First-principles data

crystal	method	remark	result
gas-phase reaction AsI3 + NH3 → AsI2(NH2) + HI	PBE0-D3(BJ)	not checked against measurements	heat of reaction at 298 K (ΔH, negative if exothermic) 67.6 kJ/mol; molar reaction entropy Δ_rS_m at 298 K and 1 bar 13 J/(mol K)
gas-phase reaction SeH(iPr) → SeH2 + propene	PBE0-D3(BJ)	not checked against measurements	heat of reaction at 298 K (ΔH, negative if exothermic) 92.6 kJ/mol; molar reaction entropy Δ_rS_m at 298 K and 1 bar 151 J/(mol K)
the gas-phase protolysis Ru(CH3)Cp(CO)2 + N2H4 → Ru(NH2NH)Cp(CO)2 + CH4	PW6B95-D3(BJ)//ωB97X-D3(BJ)	the same calculation in ωB97M-V missed its lab check on transition metals' reaction enthalpies	heat of reaction ΔH at 298 K -0.9 kJ/mol
homogeneous gas reaction WCl5 + SiCl3 → WCl4 + SiCl4 (abstraction route)	r²SCAN-D4//ωB97X-D3(BJ)	the same calculation in ωB97M-V missed its lab check on transition metals' reaction enthalpies; strong spin-orbit coupling is left out	heat of reaction ΔH at 298 K -172.4 kJ/mol